Calculated properties

| crystal | symmetry | case | theory | remark | result |
|---|---|---|---|---|---|
| bilayer of a-HfO2 on top of a-InGaZnO4 | - | In atom (bonded to 4 O at 2.01 to 2.18 Å; 2.4 Å from the defect's centre; 1.5 Å into the amorphous InGaZnO4 from the interface) at an O vacancy (charge 0; 2.4 Å into the amorphous InGaZnO4 from the interface) in a stack | HSE06 ΔSCF | atoms' shifts narrowly missed their lab check; one small model of the interface; includes a wider rearrangement of the stack; atoms move off their sites | ΔBE (In 3d, same atom, with defect minus without) 0.03 eV |
| thermal ALD of Ir on Ir(211) from Ir(CH2CHCH2)3, then O2 | - | doses: 10 Pa for 2 s then 100 Pa for 10 s, with 5 s purges | a mean-field microkinetic model on r2SCAN+rVV10//rev-vdW-DF2 (worse than guessing on published processes) | this model missed its lab check; every site acts as a step edge in the model; the precursor already loosens a ligand as it lands; the model has no sink for the precursor's carbon, so any that stays limits growth; crowding rests on a rough rule; no growth of Ir, with solid C favoured; that may be false, as this functional puts deposition too far uphill; a gap in growth may be false, as a full layer can jam in the model | net areal density of Ir atoms added per cycle at 100 °C 0.00 atoms/nm² |
| zinc-blende SiGe | - | Ga–vacancy complex (Ga_Si–V_Si), an ordered alloy, charge 0, spin 1/2, about C1 symmetry, nucleus: Si with 4 Ge at 2.38 to 2.40 Å, 2.4 Å from the atom with the most spin | HSE | the isotropic part lacks core polarization | ²⁹Si isotropic hf coupling (Axx + Ayy + Azz)/3 -7.43 MHz; ²⁹Si dipolar hyperfine coupling T (A∥ = a_iso + 2T) -4.41 MHz |
| monoclinic HfO2(001) after fluorination, with 7.6 F atoms/nm² in bridge sites | - | surface Hf atom (bonded to 4 O and 2 F, and to F of the adsorbate; 1.0 Å below the adsorbate-free surface's top heavy atom) beside intact adsorbed SiF4, coverage 0.95 per nm² | r2SCAN on r2SCAN+rVV10 geometries | one of several forms of this termination; the surface is metastable, as it has a lower form; at best metastable, as a reacted form is lower | Q_Bader of Hf (ground state) 2.72 e; Bader charge on Hf in the core-hole state, including the charge of the hole 2.88 e |
| fully passivated Si(100)-2×1 with one OH on each dimer atom along one side of the row and one H on each along the other | - | band of the bend of OH bonded to Si (mixed with the Si-O stretch of OH bonded to Si; 3 modes per cell) at the reacting site before the step O-H* + HfCl4 → O-HfCl3* + HCl, 1.2 nm² cell | GGA-PBEsol | - | intensity-weighted average harmonic wavenumber 885 cm⁻¹ |
| diffusion of the pair of substitutional S and a vacancy on Rh sites along the Σ3 (112)[1-10] symmetric tilt grain boundary in CsCl-type RhAl | - | - | RPBE | not checked against measurements; a path might leave an antisite behind | barrier height for diffusive migration along [11-1] 3.61 eV; minimum migration barrier over directions, relative to the bulk value 0.23 eV; migration barrier in the easiest direction minus the bulk's, plus the segregation energy -1.30 eV |
| product complex of the gas-phase protolysis NbCp(CO)4 + HCOOH → Nb(HCOO)(CO)4 + CpH | - | singlet | ωB97X-D3(BJ) | - | ΔS(298 K, 1 bar) relative to separated reactants -174.6 J/(mol K); Hirshfeld charge of the first reactant fragment 0.35 e |
| amorphous Ga-Zn-O with Ga:Zn = 2:1 | - | O atom (bonded to 3 Ga; 3.03 Å from the defect) at interstitial H (charge -1; as a hydroxyl; nearest metals Ga at 2.4 Å, Ga at 2.5 Å, Ga at 2.6 Å, Ga at 2.8 Å and Zn at 3.0 Å) | HSE06 on r2SCAN geometries | such values missed their lab check; a learned potential made the glass; metals trap two of the electrons; includes a lasting rearrangement of the glass | ¹⁷O quadrupole coupling C_Q (eQV_zz/h) 6.03 MHz |
| the gas-phase protolysis PtF6 + PH3 → Pt(PH2)F5 + HF | - | - | ωB97X-D3(BJ) | - | d(H–F) of the new bond in the second product 0.93 angstrom; Mayer bond order of the new H-F bond in the second product 0.97 |
| amorphous multicomponent oxide with In, Ga and Zn cations in a mole ratio of 1:4:1 | - | Ga atom (bonded to 4 O; 3.47 Å from the defect) at interstitial H (charge -1; as a hydroxyl; nearest metals Ga at 2.4 Å, Zn at 2.4 Å, Ga at 2.5 Å, Ga at 2.5 Å and In at 2.8 Å) | r²SCAN | not checked against measurements; a learned potential made the glass; metals trap two of the electrons, and in HSE06 such forms are almost never as stable as charge +1; without the cell's charged background, about 0.2 eV higher per unit of positive charge; with the core hole its sign may differ | initial-state contribution to the Ga 1s binding energy shift from the average over Ga atoms in the defect-free film -0.03 eV; initial-state contribution to the Ga 1s binding energy shift, referenced to the same atom with no defect present -0.09 eV |
| substitutional W on the Hf site near the interface of amorphous HfO2 on monolayer WS2 | - | 5.7 Å into the amorphous HfO2 from interface 1, at a site bonded to 6 O | HSE06+D3(BJ) | one site in one model; one charge is only metastable; this method missed its lab check | frozen-geometry 0 → +1 transition level above the valence-band top of monolayer WS2 1.26 eV; reorganization energy in the final charge state, q = 0 → +1 1.05 eV; ΔQ = (Σ mi ΔR_i²)^½ between charge states +1 and 0 3.1 amu^½ Å |
| ZrF4 (amorphous) | - | reaction Zr(OCH3)* + F* + CH3OH(g) → Zr(OCH3)2* + HF(g) at a top Zr atom (originally bonded to 6 F), 1.39 nm² cell | HSE06-D3(BJ)//r2SCAN+rVV10 | not checked against measurements; one site of one small amorphous model | energy change on ligand uptake 0.12 eV |
| WF6* + Al* → WF5* + AlF* on W(110) | - | - | harmonic transition-state theory on rev-vdW-DF2 | this method missed its lab check on barriers; the saddle is only one stage's, and another may be higher; DFT didn't follow the whole path | 300 °C reverse rate constant per site at unit coverages, log10(k/s⁻¹) -13.2 |
| Pd filling a single Rh vacancy 0.8 Å beneath the MnP-type RhSi(011) surface with Si termination | - | axes b < a < c | rev-vdW-DF2 | this method missed its lab check on pure metals | E_sub (Pd replacing Rh, solid Pd and Rh as references) 0.15 eV; ΔE_seg (this site minus the equivalent site at 3.3 Å depth) -0.22 eV |
| polar orthorhombic HfO2 (No. 29) with 3.12% of the anions replaced by N and 1.56% of the O sites vacant to balance charge | - | (001) film at -2% biaxial strain, Hf32O61N2 cell, uniform polarization reversal with the polar and spacer layers swapping roles | GGA-PBEsol | not checked against measurements | switching barrier Eb 82.8 meV per formula unit; energy difference between the reversed and initial states at fixed dopant positions 39.8 meV per formula unit; half of the polarisation reversal 2P_s along the c-axis 58.0 μC cm⁻² |
| the aqueous cleavage of the Si-O bond of Si(GeH3)3-OH (a cluster model of SiGe) by water | - | 3 further explicit waters, in pure water, associative path | ωB97M-V/SMD//B3LYP-D4 | this method missed its lab check | relative electronic energy of the pre-reactive complex (separated reactants set to zero) -37.3 kJ mol⁻¹; ΔEel(separated reactants → intermediate adduct) 35.5 kJ mol⁻¹; ΔE(TS2, Si–O cleavage + H transfer) vs. separated reactants 35.7 kJ mol⁻¹; electronic energy change from the isolated reactants to the product complex -37.3 kJ mol⁻¹ |
| amorphous In-Ga-O with In:Ga = 1:5 | - | O atom (neighbours Ga at 1.88 Å (which has 5 O), In at 2.01 Å (4 O), In at 2.09 Å (6 O)), defect-free, quenched sample 7, 1 eV broadening, energy scale calibrated to ZnO's measured peak | r2SCAN with a full core hole | such values missed their lab check; a learned potential made the glass | O K-edge absorption threshold (taken at a cross-section of 0.25 Mb) 531.05 eV; intensity-weighted mean energy of the O K-edge absorption (528–548 eV) 538.65 eV; 1st peak energy in O K-XANES (of 5 peaks) 531.6 eV; photon energy of O K-edge absorption peak 2 of 5 533.5 eV; oxygen K-edge NEXAFS peak position (3rd peak out of 5) 535.7 eV; 4th peak energy in O K-XANES (of 5 peaks) 538.0 eV |
| reaction Me-amd* → CH3CNCH3* + CH3N* on Al-terminated Ni2Al3(10-11) | - | Me-amd: N,N'-dimethylacetamidinate | optB88-vdW//rev-vdW-DF2 | the same calculation in rev-vdW-DF2 missed its lab check | reaction barrier measured from the adsorbed reactant 0.51 eV |
| amorphous SiO2 after drying, with 1.4 free OH/nm² and exposed, strained Si centers | - | N atom (in C2H8NSi; bonded to 2 C and Si) of reacted SiH3(NMe2) (split into C2H8NSi (on O) and H (on Si)), coverage 0.69 per nm² | r2SCAN ΔSCF on r2SCAN+rVV10 geometries | not checked against measurements; one small patch, and a learned potential made the glass; the surface is metastable, as it has a lower form; other products may be lower | core-level N 1s binding-energy shift (relative to N bonded to 2 C and Si in gaseous SiH3(NMe2)) -0.03 eV; initial-state part of the N 1s shift (relative to N bonded to 2 C and Si in gaseous SiH3(NMe2)) 0.82 eV; final-state (screening) part of the N 1s shift (relative to N bonded to 2 C and Si in gaseous SiH3(NMe2)) -0.85 eV |
| HZO | Pc | C–H complex (C_O–H_i), on the O site with 2 Hf + 2 Zr neighbours at a mean 2.19 Å, net spin 1 μB at charge -2 and 0 μB at charge -3, in a metastable form at charge -2 | DD-r2SCAN | one charge is never the lowest (negative U) | E(-2/-3) - E_VBM 3.40 eV; E_CBM - E(-2/-3) 2.93 eV |
| 4H-SiC | P63mc | S on C's site next to a vacancy of Si, 4H polytype, charge +1, spin 3/2, on the hexagonal site of Si and the quasi-cubic site of C, about Cs symmetry, nucleus: Si with 4 C at 1.85 to 1.90 Å, 1.85 Å from the atom with the most spin, mean of 2 alike | r2SCAN on HSE06 geometries | a state with opposed spins is lower; the ground state is unsure; the isotropic part lacks core polarization | ²⁹Si isotropic hf coupling (Axx + Ayy + Azz)/3 11.0 MHz; ²⁹Si dipolar hyperfine coupling T (A∥ = a_iso + 2T) -0.11 MHz |
| anatase (titanium dioxide) | - | Cr-for-Ti substitution (Cr_Ti), charge +2, spin 1, about Cs symmetry, nucleus: Ti with 6 O at 1.86 to 2.02 Å, 3.0 Å from the atom with the most spin, mean of 2 alike | HSE | a lower, rearranged state exists; the ground state is unsure | spin-up minus spin-down electron count in the atom's Voronoi cell 0.006 electrons; s-projected spin magnetization within the atom's PAW sphere 0.002 electrons; integrated p spin density inside the atomic PAW sphere 0.002 electrons; atomic d spin population ρd (PAW sphere) 0.004 electrons |
| theta-alumina | C2/m | F–F complex (F_O–F_O), charge -1, spin 1/2, on the O site with 3 Al at a mean 1.83 Å and the O site with 3 Al at a mean 1.79 Å, about C1 symmetry, nucleus: Al with 2 O at 1.83 to 1.87 Å, 1 F at 1.98 Å and 1 Al at 2.46 Å, with the most spin | PBEsol on HSE06 geometries | the sign means little, as η is near 1 | ²⁷Al CQ 18.0 MHz |
| SiO2 on 4H-SiC(0001) and (000-1) | - | added N atom (bonded to 3 Si at 1.78 to 1.97 Å; 0.3 Å into the amorphous SiO2 from the interface at the Si face (0001) of 4H-SiC) at a C dangling bond (backed by three Si, a C adatom over a second-layer C) with N in place of the C (charge -1; spin moment 1 μB; 0.3 Å into the amorphous SiO2 from the interface at the Si face (0001) of 4H-SiC) in a stack | HSE | one small model of the interface; its carriers may lie in a trap of the stack's own; atoms move off their sites | ground-state IAO charge of N -1.05 e |
| gas-phase reaction Pt(CH2CHCH2)2 + HI → Pt(CH2CHCH2)I + CH3CHCH2 | - | - | ωB97X-D3(BJ) | - | d(Pt–I) of the new bond in the first product 2.51 angstrom; Mayer bond order (MBO) of the newly formed Pt–I bond in the first product 1.02; partial atomic charge (Hirshfeld) on Pt in product 1 0.20 e; d(H–C) of the new bond in the second product 1.10 angstrom; Mayer bond order of the new H-C bond in the second product 0.96 |
| reaction AlH3(N(CH3)3)* → AlH3* + N(CH3)3* on Al-terminated RuAl(100) precovered with 1.9 dmbd per nm² | - | 1.61 nm² cell, dmbd: 2,3-dimethylbutadiene | rev-vdW-DF2 | this method missed its lab check on clean surfaces' barriers; only an estimate, as no saddle converged | reaction barrier measured from the adsorbed reactant 1.05 eV; ETS − E(gas-phase reactant) -0.99 eV |
| titanium disilicide | Cmcm | vacancy-mediated migration of Nb, on Ti's site, paired with a vacancy of Ti, axes a < c < b | r²SCAN | - | Bader atomic charge of niobium in the transition-state configuration 0.93 e; transition-state niobium magnetic moment 0 μ_B; defect relaxation volume in the saddle-point configuration 13.1 Å³; d_min(Nb-Si) at the TS 2.59 angstrom; d_min(Nb-Ti) at the TS 3.36 angstrom |
| hydroxyl-terminated beta-Ga2O3 (010) surface carrying 5.8 OH/nm² at terminal sites and 5.8 OH/nm² at bridging sites | - | Ti atom (in C9H21O3Ti; bonded to 3 O, and to 3 O of the surface) of the adsorbed product of the step O-H* + Ti(OiPr)4 → O-Ti(OiPr)3* + iPrOH, coverage 0.73 per nm² | r2SCAN ΔSCF on r2SCAN+rVV10 geometries | its lab check passed, but had no case like this; its calibration, in a metal, may not carry over; the product may have lower forms; less sure for a transition metal in a compound | Ti 2p3/2 core ionization energy (relative to the vacuum level of the surface with no adsorbate, calibrated using one experimental peak) 462.95 eV |
| amorphous multicomponent oxide with In, Ga and Zn cations in a mole ratio of 2:1:3 | - | O atom (bonded to 1 In and 3 Zn; 3.92 Å from the defect) at an O vacancy holding one H (charge +1; as H on metal; the missing O was bonded to 1 In, 1 Ga and 1 Zn; nearest metals Zn at 1.9 Å, In at 2.2 Å, In at 3.0 Å, Zn at 3.1 Å and Zn at 3.1 Å) | r²SCAN | not checked against measurements; a learned potential made the glass; includes a lasting rearrangement of the glass; without the cell's charged background, about 0.2 eV higher per unit of positive charge; with the core hole its sign may differ | initial-state contribution to the O 1s binding energy shift from the average over O atoms in the defect-free film 0.03 eV; initial-state contribution to the O 1s binding energy shift, referenced to the same atom with no defect present -0.03 eV |
| c-boron arsenide | - | Mn-for-B substitution (Mn_B) | r2SCAN with HSE06 band edges | less sure for a partly filled d or f shell; this method missed its lab check | E(+1/0) - E_VBM 0.36 eV; E_CBM - E(+1/0) 1.47 eV; E(0/-1) - E_VBM 0.96 eV; E_CBM - E(0/-1) 0.87 eV |
| oxidation of a model Si(100) site by ClO⁻ in water (Si-Si bond of Si(OH)2-Si, edge of a Si10 cage with H caps) | - | 3 further explicit waters, etchant at 1 mol/L, one-step oxidation | ωB97M-V/C-PCM//B3LYP-D4 | this method missed its lab check; only the oxidant's O transfer was searched, and its Cl transfer may be much faster | ΔG‡(25 °C, largest rise from reactants or any earlier minimum) 30.1 kJ mol⁻¹; common logarithm of the transition-state theory (TST) rate per bond per second in 1 molar etchant at 25 °C 7.5 |
| MoSi2 thermal ALD using MoOCl4 first, Si2Cl6 second and H2 third, on the Mo/Si-terminated tetragonal MoSi2(110) substrate | - | doses: 10 Pa for 2 s then 100 Pa for 10 s then 100 Pa for 10 s, with 5 s purges | a mean-field microkinetic model on optB88-vdW//rev-vdW-DF2 (worse than guessing on published processes) | this model missed its lab check; some by-products' volatility is assumed; no growth of MoSi2, with solid MoO2 favoured; that may be false, as this functional puts deposition too far uphill | net areal density of Mo atoms added per cycle at 200 °C 0.00 atoms/nm²; net areal density of Si atoms added per cycle at 200 °C 0.00 atoms/nm²; net areal density of Mo atoms added per cycle at 300 °C 0.00 atoms/nm²; net areal density of Si atoms added per cycle at 300 °C 0.00 atoms/nm² |